DFT results

compound, space group, case, theory, remark, result
Ru6ZrHf5, Cmmm, -, DFT (r2SCAN), -, density of electronic states g(E) within roughly 0.4 eV on either side of the Fermi level 0.253 states/eV per atom
Hf5Si3, P63/mcm, "Co substituting for Si, 1 in 12", r2SCAN+rVV10, -, density of electronic states g(E) within roughly 0.4 eV on either side of the Fermi level 0.549 states/eV per atom
YSi3, I4/mmm, "Y-site Gd (site 1 of 2), substitution level 1/8", DFT (PBEsol), -, density of electronic states g(E) within roughly 0.4 eV on either side of the Fermi level 0.380 states/eV per atom; spin polarisation in the vicinity of the Fermi level -3.58 %; total spin magnetic moment of the cell 6.689 Bohr magnetons; largest on-site spin moment 6.864 Bohr magnetons
L10 CoPt, P4/mmm, "Sb substituting for Co, 1 in 16", DFT (r2SCAN), "doubtful: the cells may be in different spin or electronic states, so their differences needn't come from the stated change", density of electronic states g(E) within roughly 0.4 eV on either side of the Fermi level 0.736 states/eV per atom; spin polarisation in the vicinity of the Fermi level -61.67 %
V5Ti, P2/m, -, HISS, doubtful: it relaxed to a cell whose proportions differ from the given one's by over 8%, density of electronic states g(E) within roughly 0.4 eV on either side of the Fermi level 1.032 states/eV per atom
LaYRh2Ge4, C2/m, -, DFT (r2SCAN), -, density of electronic states g(E) within roughly 0.4 eV on either side of the Fermi level 0.393 states/eV per atom
Ga4CuIr3Sr2, P-4m2, "neutral vacant Sr site, periodic cell with 30 atoms", DFT (PBEsol), -, density of electronic states g(E) within roughly 0.4 eV on either side of the Fermi level 0.445 states/eV per atom
Cu2Co3Y, P6/mmm, "neutral B interstitial defect, periodic cell with 36 atoms", DFT (PBEsol), -, density of electronic states g(E) within roughly 0.4 eV on either side of the Fermi level 0.881 states/eV per atom; spin polarisation in the vicinity of the Fermi level -47.18 %; total spin magnetic moment of the cell 20.49 Bohr magnetons; largest on-site spin moment 1.465 Bohr magnetons
Ca5Sn2Sb, I4/mcm, "neutral N interstitial, 32-atom cell", hybrid DFT (HSE06), -, density of electronic states g(E) within roughly 0.4 eV on either side of the Fermi level 0.183 states/eV per atom
Ga2Pt7Ba3, C2/m, -, DFT (PBEsol), -, density of electronic states g(E) within roughly 0.4 eV on either side of the Fermi level 0.398 states/eV per atom
IrLaSb, P31m, "neutral Sb antisite on the Ir site (next to 6 La and 3 Sb), periodic cell with 27 atoms", BLYP, -, density of electronic states g(E) within roughly 0.4 eV on either side of the Fermi level 0.479 states/eV per atom
Zr3Ta3Al2C4, P3m1, "Zn substituting for Al (next to 6 Al, 3 Ta and 3 Zr), 1 in 6", r2SCAN+SOC, -, density of electronic states g(E) within roughly 0.4 eV on either side of the Fermi level 0.316 states/eV per atom